Calculated properties

Compound & Space group & Method & Result \\
\hline
Nb$_3$W$_3$Mo$_2$ & Immm & r2SCAN & mean Bader basin volume (Nb) 14.5 Å³; mean Bader basin volume (W) 18.4 Å³; mean Bader basin volume (Mo) 16.5 Å³ \\
NbBi2 & I4/mcm & r²SCAN+rVV10 & mean Bader basin volume (Nb) 17.4 Å³; mean Bader basin volume (Bi) 27.8 Å³ \\